Computed values

DFT-LDA run on IrFeCa2O6 (C2/m, no. 12) (remark: not the ground state) finished: DOS within ~0.4 eV of EF = 0.644 states/eV per atom, spin polarisation of the electronic states near the Fermi level = 18.14 %, largest local spin magnetic moment μ_spin = 3.390 μ_B
r2SCAN meta-GGA run on InLaSe3 (P21/m) finished: mean atomic volume = 30 Å³/atom
WC run on Ta4Cr2C3 (P3m1), W substituting for Ta (site 4 of 4), 1 in 16 finished: DOS within ~0.4 eV of EF = 0.448 states/eV per atom
HLE17 run on Sc6MoAs2 (P-62m), Ta substituting for Sc (12-fold site), 1 in 18 finished: DOS within ~0.4 eV of EF = 0.957 states/eV per atom
DFT (PBEsol) run on ScY12La3 (P4/mmm, no. 123), neutral La vacancy (site 2 of 2), 32-atom cell, from the pure elements finished: E_form = 1.9 eV
HSE06 hybrid DFT run on TeSe2, Ga substituting for Te in a sheet, 1 in 16 finished: substitution energy E_sub = -1.0 eV
r2SCAN meta-GGA run on GaZnAgS3 (Cm, no. 8) finished: a = 12.93 Å, b-axis length = 3.799 Å, c lattice constant = 5.665 Å
PBEsol+DMFT run on CoFe11 (P-6m2, no. 187) finished: long-time d-shell moment in the paramagnet (maximum over sites) = 0.458 μ_B, largest equal-time local magnetic moment of any d shell = 1.886 μ_B
DFT (PBEsol) run on Sn5Cu4Au2Pd (P3m1, no. 156), neutral antisite Pd on the Sn sublattice (site 5 of 5), 36-atom cell finished: DOS within ~0.4 eV of EF = 0.410 states/eV per atom
MS2 run on Pt2SSe3, neutral antisite S on the Pt sublattice (next to 1 S and 5 Se) in a sheet, 24-atom cell finished: calculated largest gap near EF = 1.093 eV, calculated energy gap between occupied and unoccupied states = 1.093 eV
r2SCAN meta-GGA run on IrCo2 (C2/m), (001) surface, 5.8 Å film (remark: doubtful: it includes the strain energy of another functional's geometry) finished: E_surf = 2.3 J/m2
r2SCAN meta-GGA run on Al2S2Se (I41md) finished: electron band mass = 0.40 m₀
BEEF-vdW run on PtU (Cmcm, no. 63), (0 0 1) facet, 6.0 Å film (remark: doubtful: it includes the strain energy of another functional's geometry) finished: E_surf = 1.3 J/m2
rVV10 run on Mo2SSe2Te (C2/m, no. 12) finished: hole effective mass (harmonic mean over directions) = 1.152 m₀, Voigt–Reuss–Hill shear modulus = 28.61 GPa, Young's modulus (Voigt–Reuss–Hill average) = 71.28 GPa, ν (Hill average) = 0.246
PBEsol+DMFT run on CoMn3 (P4/mmm, no. 123) finished: long-time d-shell moment in the paramagnet (maximum over sites) = 3.357 μ_B, largest equal-time local magnetic moment of any d shell = 3.565 μ_B
r2SCAN meta-GGA run on TiCuGe (I4/mmm, no. 139), Al substituting for Ge, 1 in 18 finished: a = 3.637 Å, c lattice constant = 13.14 Å, mean distance between the dopant and its 9 nearest neighbours = 2.584 Å, change in cell volume per atom = 0.186 %
DFT (PBEsol) run on AuAgLa4Si4 (Cm, no. 8) finished: DOS within ~0.4 eV of EF = 0.662 states/eV per atom, formation energy referenced to the C2/m phases of La2AgSi2 and La2AuSi2 = 1.571 meV per atom
r2SCAN meta-GGA run on IrCuO4 (I41md), neutral O vacancy (next to 1 Cu and 2 Ir), 24-atom cell finished: DOS within ~0.4 eV of EF = 0.592 states/eV per atom
HISS run on Cs4Fe2O5 (C2/c) (remark: not the ground state) finished: calculated largest gap near EF = 3.681 eV, calculated energy gap between occupied and unoccupied states = 3.681 eV, largest local spin magnetic moment μ_spin = 3.930 μ_B
HSE06 hybrid DFT run on Mo3K2As3 (P-6m2, no. 187), vanadium substituting for Mo (site 2 of 2), 1 in 12 finished: DOS within ~0.4 eV of EF = 0.247 states/eV per atom
r²SCAN+rVV10 run on NbCoB2 (Pnma), (010) surface, 4.7 Å film finished: calculated E_gap = 0.0 eV
BLYP run on Ta2O5 (Pbam) finished: enthalpy of formation = -3.0 eV/atom [measured: Ta2O5 (phase not stated): formation enthalpy -2040 kJ/mol (298 K)]
BEEF-vdW run on SnGe6Si (Cm), neutral Ge vacancy (site 10 of 12), 48-atom cell finished: DOS within ~0.4 eV of EF = 0.136 states/eV per atom
r²SCAN+D3(BJ) run on In3Al3B2N8 (Cmm2), neutral Al vacancy (site 2 of 2), 32-atom cell, from the pure elements (remark: doubtful: it includes the strain energy of another functional's geometry) finished: E_form = 7.8 eV
r2SCAN meta-GGA run on GaRh2Mn (Fm-3m, no. 225), Ni substituting for Mn, 25% Ni finished: a = 6.000 Å, mean distance between the dopant and its 8 nearest neighbours = 2.566 Å, change in cell volume per atom = -1.073 %
DFT (PBEsol) run on V2ScB6 (P6/mmm, no. 191), (10-10) facet, 18.1 Å film finished: DOS within ~0.2 eV of EF = 0.293 states/eV per atom
PET-OMat-S (machine-learned potential) run on Y2Ag (P-62m) finished: mean atomic volume = 28 Å³/atom
r²SCAN+SOC run on InMgBa4 (P4/mmm, no. 123), (1 1 0) facet, 12.0 Å film (remark: doubtful: it includes the strain energy of another functional's geometry) finished: E_surf = 0.4 J/m2
DFT-LDA run on NiCo (P-6m2, no. 187), (11-20) facet, 4.9 Å film finished: magnetization M = 1.2 μB per atom
SevenNet-l3i5 (machine-learned potential) run on CoFeCuGe2 (P2/c, no. 13), Ni substituting for Cu, 1 in 6 finished: substitution energy E_sub = -0.3 eV
DFT (PBEsol) run on strontium selenite (P2_1/m, no. 11), (1 0 0) facet, 12.6 Å film finished: CBM depth below vacuum = 1.5 eV
DFT-LDA run on PdAl3 (Pnma), (100) surface, 13.4 Å film (remark: doubtful: it includes the strain energy of another functional's geometry) finished: E_surf = 1.7 J/m2